Simulation summary

- C on O's site with added H near the interface of amorphous Al2O3 on β-Ga2O3(-201), 0.8 Å deep, β-Ga₂O₃ side of interface 1: DFT (r2SCAN) (remark: one site in one model; a metastable level in HSE06; the passivant doesn't stay bonded at the defect; the same calculation in HSE06 missed its lab check) ε(+2/+1) − E_VBM(β-Ga₂O₃) 0.65 eV, ε(+1/0) − E_VBM(β-Ga₂O₃) 2.14 eV
- single O vacancy in the near-interface region of an amorphous SiO₂/(010)-oriented β-Ga₂O₃ structure, a-SiO₂ side, 5.8 Å from interface 1, site with 2 Si nearest neighbors: hybrid DFT (HSE06) (remark: one site in one model; a metastable level; includes a wider rearrangement of the stack; not converged with the cell's size; this method missed its lab check) ε(+2/+1) − E_VBM(β-Ga₂O₃) 3.11 eV, transition level below conduction band of β-Ga2O3 (+2/+1) 1.09 eV, trap energy ET − EV for the +2/+1 transition, with respect to the a-SiO₂ valence band 3.39 eV, separation between the amorphous SiO₂ conduction-band edge and the +2/+1 trap level, EC − Et 4.08 eV